formula & space group & system & method & remark & result \\
\hline
Ru2PdNiSi4 & Pm & - & r2SCAN meta-GGA & - & lattice constant a 5.547 Å; lattice constant b 3.053 Å; lattice constant c 6.329 Å; density 7.430 g/cm³; mean distance to the nearest neighbour 2.377 Å; mean distance from Si to its 6 nearest neighbours 2.443 Å \\
BaCu2Al3 & Cmcm & neutral Cu vacancy, 24-atom cell, from the pure elements & r²SCAN+SOC & doubtful: it includes the strain energy of another functional's geometry & formation energy 1.59 eV \\